Computed values

crystal & case & method & remark & result \\
\hline
perovskite SrTiO3 with 1 Y for Ti and 1 Nb for Ti in 4 formula units & lowest arrangement found, stress-free, space group P1, pseudocubic axes a ≤ b ≤ c & GGA-PBEsol & not checked against measurements; omits the quantum motion that keeps real SrTiO3 non-polar; includes local shifts around the defects & mean polar displacement of Ti along a 0.131 Å; mean polar displacement of Ti along b 0.142 Å; mean polar displacement of Ti along c 0.083 Å \\
Ru(0001) at a terrace loading of 4.0 F/nm² & etch step *RuO3 + *F → RuO3F(g) (the Ru is an adatom, and takes F from the terrace), A = 1.01 nm² per surface cell & rev-vdW-DF2//r²SCAN+rVV10 & not checked against measurements; other bonds change too; the open-shell product is less sure & reaction energy (to the separated products) 5.36 eV; desorption energy of the gaseous product (from its lowest adsorbed form found) 4.92 eV \\